At the r2SCAN meta-GGA level, Fr4Na4Se3Te (space group I4mm, tetragonal) shows a ΔH_f of -1.2 eV per atom.
At the r2SCAN meta-GGA level, Br2Cl4InLiNa2 (space group P1, triclinic) ([100] axis strained uniaxially by +1.6%) shows a total (electronic + ionic) dielectric constant of 7.
At the PET-MAD-S 1.6 (machine-learned potential) level, Ag2CuMg3 (space group P4/mmm, tetragonal) shows a lowest ω_opt(Γ) (< 0 if imaginary) of 82.43 cm^-1.
According to DFT-LDA, CuS3Si (space group Pmma, orthorhombic) has a DOS near E_F (about ±0.4 eV) of 0.397 states/eV per atom.
According to PET-OMAD-S (machine-learned potential), Cs2Li2MgS4Zn (space group C222, orthorhombic) has a ΔH_f of -1.3 eV per atom.
At the CHGNet 0.3.0 (machine-learned potential) level, Ga5N3As2 (space group R3m) (-2% biaxial strain in the (10-10) plane) (remark: without LO-TO splitting) shows a highest optical phonon frequency at Γ of 508 cm^-1.
According to HSE06 hybrid DFT, Cd3HgS4 (space group P-43m) has a ΔH_f of -0.6 eV per atom.
According to MACE-MPA-0+D3(BJ) (machine-learned potential), GeS2Se6Sn3 (space group P3m1, trigonal) (ε_biax = +0.8% in the (0001) plane) (remark: without LO-TO splitting) has a highest optical phonon frequency at Γ of 306 cm^-1.